Computed values

## bare Al(111), surface Al atom (bonded to 8 Al, and to F of the adsorbate; 0.2 Å above the adsorbate-free surface's top heavy atom; one of 2 alike) beside the adsorbed product of the step MoF6 → MoF5* + F*, coverage 0.91 per nm²
r2SCAN+rVV10 results
remark: the product may have lower forms
shortest Al–Al bond: 2.76 Å
longest Al–Al bond: 2.96 Å
aluminum–fluorine bond distance to the adsorbate: 1.83 Å